Calculated properties

orthorhombic Ag5 In2 Sn1 (Pmmm, #47), Zn substitutional on In, with 12.5% zinc
functional: PBEsol
density of states within about 0.4 eV of the Fermi level: 0.305 states/eV per atom

cubic Au1 Ni1 Sb1 (F-43m, #216), (110) surface plane, film thickness 6.4 Å
functional: HISS+SOC
work function: 4.83 eV

monoclinic Co3 Cu2 Ni1 (Pm, #6)
functional: EAM (force field)
bulk modulus: 162 GPa

orthorhombic Ca2 Mg1 O3 (Immm, #71), (001) surface plane, film thickness 4.9 Å
functional: PBEsol
ionization potential: 3.15 eV

InAlSb2 (Pm), neutral Al interstitial, 48-atom cell, from the pure elements
functional: HSE06
remark: doubtful: it includes the strain energy of another functional's geometry
formation energy: 2.30 eV

monoclinic Al1 Rb1 S2 (C2, #5), neutral S vacancy (4-fold site), 32-atom host supercell, chemical potentials taken from the elemental phases
functional: MS-B86bl
remark: doubtful: it includes the strain energy of another functional's geometry
formation energy: 3.30 eV

trigonal Cd1 Pb2 Se3 (P-3m1, #164), (10-10) surface plane, film thickness 7.3 Å
functional: r2SCAN
theoretical band gap: 1.22 eV

trigonal Hg2 Mg1 S8 Zn5 (P3m1, #156), Ga substitutional on Zn (site 4 of 5), 1 out of 15
functional: r2SCAN
theoretical widest gap near the Fermi level: 0.828 eV
theoretical gap between filled and empty levels: 0.000 eV

Pd2AuCuSn4, (10-10) film, about 11 Å thick, with In for the outermost Sn
functional: HSE06
remark: doubtful
density of states within about 0.2 eV of the Fermi level: 0.316 states/eV per atom

Y2Pt3Cu (P63/mmc), (10-10) surface, 9.4 Å film
functional: r2SCAN
density of states within about 0.2 eV of the Fermi level: 0.510 states/eV per atom

SrCa5Ag6 (P2/m), neutral Ca vacancy (site 2 of 3), 24-atom cell, from the pure elements
functional: OFR2
remark: doubtful: it includes the strain energy of another functional's geometry
formation energy: 0.65 eV

Ni4ZnO5 (Immm), (001) surface, 21.9 Å film
functional: HSE06
remark: not the ground state
largest spin moment on one atom: 1.760 μB

Ag1 Bi1 Mg1, (110) thin film, t ≈ 12 Å, outermost Ag atoms replaced with Hg
functional: r2SCAN
work function: 4.27 eV

tetragonal La1 Ni1 Rh1 Si2 (P4/nmm, #129), (100) surface plane, film thickness 8.2 Å
functional: r2SCAN
work function: 3.94 eV

Ta15MoSi8 (Imm2)
functional: MS0
density of states within about 0.4 eV of the Fermi level: 0.592 states/eV per atom

ZnAlSbTe (R3m)
functional: r2SCAN
theoretical smallest direct gap: 1.613 eV

orthorhombic Ag2 F5 H2 (Immm, #71), (100) surface plane, film thickness 5.3 Å
functional: PBEsol
work function: 6.86 eV

tetragonal Al4 Co1 Ge2 Sc2 (I4/mmm, #139)
functional: PBEsol
remark: without LO-TO splitting
highest zone-center phonon: 398 cm-1

tetragonal Cu4 Ni1 Pt5 (P4/mmm, #123), (110) surface plane, film thickness 3.8 Å
functional: HSE06
density of states within about 0.2 eV of the Fermi level: 0.387 states/eV per atom
spin polarisation near the Fermi level: -28.62 %
largest spin moment on one atom: 1.474 μB

monoclinic Mn1 Na1 O4 (P21/c, #14), neutral Mn vacancy, simulation box of 24 atoms
functional: revTPSS
remark: doubtful: the moment doesn't fit the electron count, so bands are partly filled on this k-mesh
net spin moment of the cell: 4.388 μB
largest spin moment on one atom: 0.753 μB

SrAg2GaSn (Imm2), neutral Ga interstitial, 25-atom cell, from the pure elements
functional: rev-vdW-DF2
remark: doubtful: it includes the strain energy of another functional's geometry
formation energy: 1.29 eV

layered perovskite Sr2RuO4, Fe substitutional on Ru, 1 out of 5
functional: r2SCAN
lattice constant a: 3.897 Å
lattice constant c: 12.63 Å
mean distance from the doped site to its 6 nearest neighbours: 1.998 Å
change in volume per atom: 1.116 %

monoclinic Cu1 Ni2 (C2/c, #15), (001) surface plane, film thickness 4.0 Å
functional: r²SCAN+rVV10
magnetic moment: 0.52 μB/atom

trigonal Ba1 O6 Ru1 V1 (P312, #149), (11-20) surface plane, film thickness 5.1 Å
functional: HSE06
remark: not the ground state
largest spin moment on one atom: 0.462 μB